DFT results

We ran r2SCAN+rVV10 on a neutral Bi atom on Si's site in clean Si(001)-2×1, strained by +3.0% in its plane (2.51 nm² cell) (remark: a bare dimer is flat rather than buckled in some state; a structure isn't fully relaxed; on this stretched face a flat dimer may be lower; the reference has a trapped carrier, so it depends on that one's depth) and found that its mean length of the Bi atom's bonds to the host (in the top atomic layer) is 2.73 Å.
When the aqueous cleavage of the Si-N bond of Si(NH2)3-NH2 (a cluster model of silicon nitride) by water (helped by HF) (3 further explicit waters, etchant at 1 mol/L, associative path) is calculated with ωB97M-V/SMD//B3LYP-D4 (remark: this method missed its lab check; another of the molecules may react from a side branch more easily; ωB97M-V's Si-N barriers are far below those from measured etch rates), the Gibbs energy barrier at 25 °C (largest rise from the reactants or any minimum reached first) is 39.5 kJ/mol and the log10 of the Eyring rate per bond in s⁻¹ (25 °C, 1 mol/L of etchant) is 5.9.
When an O atom (bonded to 1 In, 1 Ga and 2 Zn at 1.92 to 2.15 Å) in a-In–Ga–Zn–O with cation ratio In:Ga:Zn = 5:1:6 (defect-free, melt-quenched sample 6) is calculated with HSE06 on r2SCAN geometries (remark: such values missed their lab check; a learned potential made the glass), the quadrupole coupling C_Q of ¹⁷O is -2.30 MHz.
We ran LDA on r2SCAN+rVV10 geometries on a shorted thin-film capacitor of wurtzite-structured Al₀.₆₇Sc₀.₃₃N(0001) with Ti-terminated TiN(111) as top and bottom electrodes (8 cation planes thick, ordered alloy with zigzag chains of the rarer cation, rock-salt TiN strained to fit the film, abrupt single-domain model, polarized from bottom to top, with one N vacancy in the layer of cation plane 6 from the bottom, one per 55 Å², neutral cell) (remark: not checked against measurements; the electrode is strained by up to 5.6%) and found that its vacancy formation energy (relative to N2 at 0 K, uncorrected) is 4.58 eV.
We ran DFT (LDA) on polar o-HfO₂ with 18.8% of the cations replaced by Pr and 4.69% of the O sites left vacant as compensation (zero stress, single Hf₂₆Pr₆O₆₁ SQS, single domain, axis 1 ∥ long axis, axis 3 ∥ P (fluorite reference)) (remark: not checked against measurements; the polar phase is strongly distorted) and found that its piezoelectric constant d33 is -2.0 pm/V, its piezoelectric constant d31 is -1.0 pm/V, its piezoelectric constant d32 is -0.1 pm/V, its piezoelectric constant d15 is 1.7 pm/V, its piezoelectric constant d24 is 6.0 pm/V and its piezoelectric constant d33,f of a clamped film (along c) is -2.45 pm/V.
When the reaction 1/2 S2(g) → S(surface) on S-adsorbed Mo(211) (θ = 4.1 S/nm², initially adsorbate-free surface) (in-plane supercell area: 0.97 nm2) is calculated with rev-vdW-DF2//r2SCAN+rVV10 (remark: r2SCAN+rVV10 missed its lab check; r2SCAN+rVV10's magnetism here may be an artefact), the mean reaction energy (from zero up to this coverage) is -3.63 eV and the mean reaction energy (from 2.1 per nm² up to this coverage) is -3.68 eV.
We ran DFT-r2SCAN on an ordered alloy formed by replacing 1 out of every 16 Cu atoms with Bi in copper (Cu) [No. 225] (Cu₁₅Bi, no net charge, symmetry Im-3m, stretched along [110], other stresses zero) and found that its strain energy (at 1% tensile strain) is 0.4 meV/atom, its strain energy (at 2.5% tensile strain) is 2.3 meV/atom, its strain energy (at 5% tensile strain) is 7.6 meV/atom, its strain energy (at 6.2% tensile strain) is 10.8 meV/atom, its strain energy (at 6.9% tensile strain) is 12.4 meV/atom and its strain energy (at 7.5% tensile strain) is 13.9 meV/atom.
When substitutional Li on the Al site (Li_{Al}) in rhombohedral lanthanum aluminate is calculated with DFT-HSE06 (remark: a further charge may be stable), the highest stable charge is 2 e and the lowest stable charge is -2 e.
When the gas-phase dissociation TeMe(NEt2)⁺ → Te(NEt2)⁺ + CH3 is calculated with ωB97M-V//ωB97X-D3(BJ) (remark: not checked against measurements; a ground state's spin is unsure; spin-contaminated; the ion is at best metastable), the dissociation energy at 0 K is 2.40 eV.
When initially bare Ru(10-10), after adsorbing 1.1 I per nm² (0.92 nm² cell) is calculated with r2SCAN+rVV10 (remark: from a provisional projection; r2SCAN+rVV10's magnetism here may be an artefact), the mean I-Ru ICOHP (added I bonded to 2 Ru) is -2.27 eV and the mean I-Ru bond order ICOBI (added I bonded to 2 Ru) is 0.42.
When a surface N atom (bonded to 3 Ga, and to Al of the adsorbate; 0.1 Å above the adsorbate-free surface's top heavy atom) beside intact adsorbed AlEt3 on clean (10-10) surface of GaN (at a coverage of 1.01/nm²) is calculated with HSE06 ΔSCF on r2SCAN+rVV10 geometries (remark: its lab check passed, but had no case like this; at best metastable, as a reacted form is lower), the core-level N 1s binding energy (from the vacuum level of the adsorbate-free surface, calibrated to one measured line) is 402.05 eV and the core-level N 1s binding-energy shift (relative to the substrate's own line) is 0.26 eV.
When the removal of one surface atom as GeO(g) on Ge(110), with one H on each top Ge atom, after adsorbing 26.5 O per nm² (1.36 nm² cell) is calculated with RPBE//r2SCAN+rVV10 (remark: not checked against measurements; a rebuilt layer, which a real surface needn't reach; an upper bound), the removal energy (at the easiest site found, with any ligands taken from the surface) is 0.96 eV.
When acid hydrolysis of the Ta–O bond in the Ta₂O₅ cluster model TaO(OH)₂-OTaO(OH)₂ by aqueous H₃O⁺ (extra explicit H2O: 3, etchant: 1 mol/L, reaction type: hydrolysis) is calculated with ωB97M-V/C-PCM//B3LYP-D4 (remark: this method missed its lab check; the metal has fewer neighbors than in many solids, so may react far more easily than its film; the metal may hold too few waters; ωB97M-V's barriers on metals are below measured ones; forms with a further bridge, which can be much lower, were left out), the Gibbs energy barrier at 25 °C (largest rise from the reactants or any minimum reached first) is 79.5 kJ/mol and the log10 of the Eyring rate per bond in s⁻¹ (25 °C, 1 mol/L of etchant) is -1.1.
We ran harmonic transition-state theory on optB88-vdW//rev-vdW-DF2 on the reaction HCOOH* → HCO* + OH* on Rh(111) precovered with 1.3 (Cp) per nm² (1.57 nm² cell) (remark: the same calculation in rev-vdW-DF2 missed its lab check on clean surfaces' barriers; any barrier to entering the layer is left out) and found that its log10 of the reaction probability per collision from the gas (300 °C, if the layer doesn't block it) is -0.5.
When wurtzite Al0.75Sc0.25N with Si on 8.33% of the cation sites and C on 8.33% of the anion sites (stress-free, one quasi-random Al32Sc12Si4C4N44 cell) is calculated with HSE06 on r2SCAN+rVV10 geometries (remark: this method missed its lab check), the calculated band gap (counting any defect levels) is 3.61 eV.
When a C atom (in C6H4N3; bonded to N and 2 C; one of 2 alike) of reacted benzotriazole (split into C6H4N3 (on Hf) and H (on O)) on bare monoclinic HfO2(-111) (coverage 0.76 per nm²) is calculated with HSE06 ΔSCF on r2SCAN+rVV10 geometries (remark: not checked against measurements; other products may be lower), the core-level C 1s binding-energy shift (relative to C bonded to N and 2 C in gaseous benzotriazole, a mean over 2 such atoms) is -1.24 eV.